{"formula": "HfO2 on SiO2/Si(001)", "case": "added P atom (bonded to 1 O at 1.63 Å and 2 Si at 2.31 Å; 0.4 Å into the Si from the Si/SiO2 interface at the channel's lower face) at a Si dangling bond (backed by two Si and one O) with P in place of the Si (charge 0; 0.4 Å into the Si from the Si/SiO2 interface at the channel's lower face) in a stack", "xc": "PBEsol ΔSCF on HSE06 geometries", "remark": "atoms' shifts narrowly missed their lab check; one small model of the interface", "P 2p3/2 BE (vs. Si VBM, calibrated to one measured peak) [eV]": 129.94}